First-principles data

HSE06 on r²SCAN geometries gives an In atom (with a share of the trapped electrons; neighbours O at 2.17, 2.22, 2.28 and 2.42 Å; nearest metal Zn at 2.64 Å; 1.41 Å from the defect) at an O vacancy (charge 0; the missing O was bonded to 2 In and 2 Zn; nearest metals In at 1.4 Å, Zn at 2.0 Å, Zn at 2.0 Å, Zn at 3.3 Å and Ga at 3.3 Å) in a-InGaZnO$_{4}$ model prepared by cooling at 270 K/ps (remark: such values missed their lab check, which had only other elements; a learned potential made the glass; the structure isn't a minimum in HSE06; includes a lasting rearrangement of the glass; the sign means little, as η is near 1) a quadrupole coupling C_Q of ¹¹⁵In of 182 MHz and a field-gradient asymmetry η of 0.87.